Simulation summary

DFT (r2SCAN) run on eta2-CuAl, (201̄)-oriented surface finished: surface energy γ = 1.50 J m-2
DFT (r2SCAN) run on L12 HfAl3 [Pm-3m], (111) surface finished: surface energy γ = 1.08 J m-2
DFT (r2SCAN) run on Mn₅Co₆Ga [Cmmm, no. 65], (132)-oriented surface finished: surface energy γ = 2.31 J m-2
DFT (r2SCAN) run on Ni₃FeSe₄ [P4̄3m, no. 215], (210)-oriented surface finished: surface energy γ = 0.62 J m-2
DFT (r2SCAN) run on Ruddlesden-Popper Ba₂SnO₄, (001)-oriented surface finished: surface energy γ = 0.55 J m-2
DFT (r2SCAN) run on Zn₃TeS₂ [Cc, no. 9], (101)-oriented surface finished: surface energy γ = 0.41 J m-2
DFT (r2SCAN) run on AgHf2(PO4)3 [R-3c], (10-14) surface finished: surface energy γ = 1.05 J m-2
DFT (r2SCAN) run on Hf₃Rh₂C₂ [P3̄m1, no. 164], (0001)-oriented surface finished: surface energy γ = 1.25 J m-2
DFT (r2SCAN) run on BaMg5Sn2 [Immm], (130) surface finished: surface energy γ = 0.67 J m-2
DFT (r2SCAN) run on Cu₃FeS₄ [I4̄2m, no. 121], (114)-oriented surface finished: surface energy γ = 0.64 J m-2
DFT (r2SCAN) run on Ca₂Hg [Pnma, no. 62], (201)-oriented surface finished: surface energy γ = 0.62 J m-2
DFT (r2SCAN) run on BaSrPb6 [R3m], (01-12) surface finished: surface energy γ = 0.45 J m-2
DFT (r2SCAN) run on Nb₅Al₂C₃ [R3̄m, no. 166], (011̄5)-oriented surface finished: surface energy γ = 2.32 J m-2
DFT (r2SCAN) run on Y4GaN3 [P63/mmc], (0001) surface finished: surface energy γ = 1.64 J m-2
DFT (r2SCAN) run on BaAlGe [P6̄m2, no. 187], (0001)-oriented surface finished: surface energy γ = 0.81 J m-2
DFT (r2SCAN) run on LiSr2Ni16 [R3m], (11-23) surface finished: surface energy γ = 1.61 J m-2